Calculated properties

formula & symmetry & case & functional & remark & result \\
\hline
hexagonal lanthanum oxide & - & substitutional Cr impurity at the La site ($\mathrm{Cr_{La}}$), total magnetic moment 2 μB for q = +1 and 3 μB for q = 0 & DFT-r2SCAN & the host also self-traps holes; such values missed their lab check & emission FWHM at 0 K for hole capture in charge state 0 0.54 eV \\
wurtzite aluminum nitride & - & substitutional Fe impurity at the Al site ($\mathrm{Fe_{Al}}$), total magnetic moment 4 μB for q = +1 and 5 μB for q = 0 & DFT-HSE06 & such values missed their lab check & 0 K emission peak width (FWHM) for capture of a CBM electron by the +1 charge state 0.55 eV \\
IGZO & P2/m, no. 10 & substitutional Al impurity at the Zn site neighboring a missing Ga atom ($\mathrm{Al_{Zn}}$–$\mathrm{v_{Ga}}$), cation-ordered structure, total magnetic moment 1 μB for q = +1 and 0 μB for q = 0 & DD-r2SCAN & one charge is never the lowest (negative U); such values missed their lab check & emission FWHM at 0 K for hole capture in charge state 0 0.49 eV \\
HZO & Pc, no. 7 & substitutional W impurity at the Hf site neighboring the H interstitial ($\mathrm{W_{Hf}}$–$\mathrm{H_{i}}$), total magnetic moment 0 μB for q = +3 and 1 μB for q = +2 & DD-r2SCAN & the pair isn't bound at some charges; the host also self-traps holes; such values missed their lab check & emission FWHM at 0 K for hole capture in charge state +2 0.53 eV \\